r2SCAN+D4 run on monoclinic ScBr2Cl (space group C2/m) finished: magnetization M = 0.0 μB per atom
GGA-PBEsol run on tetragonal ScTa4C4 (space group I4/m) finished: magnetization M = 0.0 μB per atom
r²SCAN run on hexagonal Ag4ZnAl3 (space group P-6m2) finished: magnetization M = 0.0 μB per atom
r2SCAN+rVV10 run on orthorhombic Ti2TaSb (space group Ama2) finished: magnetization M = 0.4 μB per atom